Simulation summary

HSE06+D3 predicts that a sheet of InSiTe3 (C2/m, No. 12) (layer count 1) has a theoretical lowest direct band-gap energy E_dir of 1.537 eV. HSE06 predicts that a (11-20) slab of Al4ZnAs4Se (R3m, No. 160) (slab thickness = 6.0 Å) has a theoretical lowest direct band-gap energy E_dir of 1.040 eV. r2SCAN+D4 gives Na3Sr3Sb2Bi (P-62m) a theoretical lowest direct band-gap energy E_dir of 1.211 eV. HSE06 gives a (010) slab of CdCa2Sb2 (Pnma, No. 62) (slab thickness = 4.6 Å) a theoretical lowest direct band-gap energy E_dir of 1.318 eV. sX-LDA predicts that a (010) slab of ZnMgS2 (Pmc2_1, No. 26) (slab thickness = 6.8 Å) has a theoretical lowest direct band-gap energy E_dir of 3.596 eV. HSE06 predicts that a (001) slab of MgS2 (Pa-3, No. 205) (slab thickness = 15.2 Å) has a theoretical lowest direct band-gap energy E_dir of 3.782 eV. LDA gives TlBeCl3 (C2/m, No. 12) a theoretical lowest direct band-gap energy E_dir of 4.084 eV. HISS predicts that AlSr2GeAs (P2_1/m, No. 11) has a theoretical lowest direct band-gap energy E_dir of 1.214 eV and a reciprocal of the direction-averaged inverse hole effective mass of 0.226 mₑ. HSEsol predicts that a (11-20) slab of AlTaN2 (P3m1, No. 156) (slab thickness = 4.7 Å) (remark: doubtful) has a theoretical lowest direct band-gap energy E_dir of 0.765 eV. r2SCAN gives a sheet of WMo2Se4Te2 (Cm) (2 layers) a theoretical lowest direct band-gap energy E_dir of 0.991 eV. HSE06 predicts that the (11-20) surface of LaInO3 (P63/mmc) (7.6 Å film) has a theoretical lowest direct band-gap energy E_dir of 3.620 eV. HSE06 predicts that Pb3S2Se (P2_1/m, No. 11) has a theoretical lowest direct band-gap energy E_dir of 0.822 eV.